Calculated properties

crystal	case	functional	remark	calculated band gap (counting any defect levels) [eV]
layered hexagonal (held flat) AlN with Ca on 8.33% of the cation sites and Hf on 8.33% of the cation sites	clamped to the wurtzite phase's (0001) plane at 0% biaxial strain, one quasi-random Al40Ca4Hf4N48 cell	HSE06 on r2SCAN+rVV10 geometries	this method missed its lab check	2.9